Crystal & Symmetry & System & Method & Remark & Result & lab value \\
\hline
delafossite AgAlO2 & R-3m & - & PET-OMat-S (machine-learned potential) & - & elastic constant C44 26.27 GPa; Poisson's ratio (Hill average) 0.306 & - \\
TiV2Si2C5 & R3m & - & MACE-MPA-0 (machine-learned potential) & - & volume 11.5 Å³/atom & - \\
Ba3ZrTi2O9 & Pmm2 & - & PET-OMat-S (machine-learned potential) & - & volume 14.1 Å³/atom & - \\
ordered AlP0.5As0.5 & Cm & (001) biaxial strain, ε = +0.8% & HSE06@PBE & - & calculated band gap 2.16 eV & - \\
1T-HfS2 & P-3m1 & +2.25% shear strain between [1-100] and [0001] & GW (G0W0 from PBE) & - & calculated smallest direct gap 2.795 eV & - \\
ordered W0.75Mo0.25S1.75Te0.25 & - & 2D sheet, biaxially strained in plane by -1.2% & revTPSS & doubtful & ionization energy 5.28 eV & - \\
ZrN & P63/mmc & - & optB88-vdW & doubtful: it includes the strain energy of another functional's geometry & energy of formation -1.93 eV/atom & ZrN (Fm-3m): formation enthalpy = -87 kcal/mol (298 K) \\
LaCuOS & P4/nmm & +3% strain along the [110] axis, no transverse cell relaxation & PBEsol & - & energy relative to the unstrained cell 6.876 meV/atom; uniaxial stress, positive in tension 4.556 GPa & - \\
CoAg3 & Pmm2 & ε_[100] = +3%, uniaxial & PBEsol & - & density of states within about 0.2 eV of the Fermi level 1.042 states/eV per atom; spin polarisation near the Fermi level -75.01 %; largest spin moment on one atom 1.718 μB; energy relative to the unstrained cell 5.856 meV/atom; uniaxial stress, positive in tension 3.850 GPa & - \\
ordered Sc0.75Al0.25N & C2/m & - & LDA & doubtful: the gap is so narrow that the bands may be inverted & mean electron mass 0.27 m_e & - \\
In2GaAs2Sb & Cm & +0.8% biaxial strain in the (100) plane & PET-OMat-S (machine-learned potential) & - & energy relative to the unstrained cell 1.148 meV/atom; mean in-plane stress, positive in tension 0.758 GPa & - \\
LiInOTe & Pmm2 & (001) biaxial strain, ε = +1.6% & LDA & - & density of states within about 0.2 eV of the Fermi level 0.230 states/eV per atom; mean Fermi velocity 4.256 10⁵ m/s & - \\